DFT results

Pb2SeTe (Imma, #74) by LDA (remark: doubtful: it includes the strain energy of another functional's geometry) → energy relative to the P4/mmm ordering -15.74 meV atom⁻¹
Mo2Cr4W (R-3m, #166) by MACE-MPA-0 (machine-learned potential) → elastic stiffness c44 128.6 GPa, Poisson's ratio (Hill) 0.329, longitudinal wave velocity of the polycrystalline aggregate 6.540 km/s, transverse wave speed c_T in a polycrystalline solid 3.304 km/s, Θ_D (elastic) 461.5 K